Simulation summary

## Sr<sub>3</sub>Ca<sub>2</sub>Pt<sub>2</sub> [C2/m]
DFT-r2SCAN results
closest Ca–Pt contact distance: 2.88 angstrom
closest Sr–Pt contact distance: 3.16 angstrom

## Mg<sub>3</sub>Pt<sub>2</sub>Ag [P4/mmm]
DFT-r2SCAN results
ΔH<sub>f</sub>: -0.68 eV atom⁻¹

## ScMg<sub>2</sub>Au<sub>2</sub> [Pmmn]
DFT-r2SCAN results
perceptual lightness L*: 81
a* (CIELAB colour): 0.00
b* value: 6
CIELAB chroma: 6

## RbY(SO4)2 [P-3]
DFT-r2SCAN results
mean net atomic charge of Rb from Bader analysis: 0.92 e
mean net atomic charge of Y from Bader analysis: 2.38 e
mean net atomic charge of S from Bader analysis: 4.11 e
mean net atomic charge of O from Bader analysis: -1.44 e

## Zr<sub>2</sub>SeS<sub>2</sub> [C2/c]
DFT-r2SCAN results
number of 4d electrons per zirconium atom in filled states: 2.9
number of 4p electrons per selenium atom in filled states: 4.5
occupied Se 4p band centre relative to E<sub>F</sub>: -3.98 eV
number of 3p electrons per sulfur atom in filled states: 4.6
occupied S 3p band centre relative to E<sub>F</sub>: -4.67 eV

## BOS [P1]
r²SCAN+rVV10 shifted to the HSE06 gap results
zero-frequency electronic refractive index: 2.04
electronic contribution to the dielectric constant: 4.17
real part of the complex refractive index at 589 nm: 2.13
birefringence Δn at long wavelengths: 0.717
optical anisotropy Δn (589 nm): 0.858
threshold energy for direct absorption of 1 per micrometer: 3.29 eV

## BaSc<sub>2</sub>S<sub>3</sub> [P-3m1]
DFT-r2SCAN results
real part of the dielectric function at 633 nm: -1.6
ε″(633 nm): 1.7

## Mg<sub>14</sub>ZnSb [P-6m2]
DFT-r2SCAN results
mean net atomic charge of Zn from Bader analysis: -2.61 e
mean net atomic charge of Sb from Bader analysis: -2.75 e